First-principles data

At the PBEsol level, an isolated sheet of molybdenum(IV) selenide shows an electron affinity of 3.96 eV.

According to rSCAN, an isolated sheet of ordered W₀.₅Mo₀.₅Se₂ has an electron affinity of 3.95 eV.

According to PBEsol, an isolated sheet of ordered Mo₀.₂₅W₀.₇₅Se₂ has an electron affinity of 3.61 eV.

At the HSE06 level, an isolated sheet of diindium tritelluride shows an electron affinity of 3.88 eV.

At the PBE0@PBE level, an isolated sheet of ordered W₀.₅Mo₀.₅Te₂ shows an electron affinity of 3.07 eV.

At the r2SCAN level, an isolated sheet of ordered PbS₀.₅Se₀.₅ (isotropic in-plane strain of +1%) shows an electron affinity of 2.81 eV.

At the r2SCAN+D3(BJ) level, an isolated sheet of SnSSe (isotropic in-plane strain of +3%) (remark: doubtful) shows an electron affinity of 5.19 eV.

At the PBEsol level, an isolated sheet of gallium(II) telluride shows an electron affinity of 3.83 eV.

According to PBE, an isolated sheet of HfZrSiGeTe₈ (+2% uniaxial strain along the shortest lattice vector) has an electron affinity of 4.02 eV.

According to revPBE, a sheet of GaSe (-2% biaxial strain in its plane) has an electron affinity of 3.19 eV.

According to HSE06@PBE, an isolated sheet of ordered Sb₂Se₁.₅Te₁.₅ (ε_xx = +2.25%, other strain components zero, x ∥ shortest lattice vector) has an electron affinity of 4.66 eV.

At the PBE level, a sheet of GeBrI (remark: doubtful) shows an electron affinity of 3.98 eV.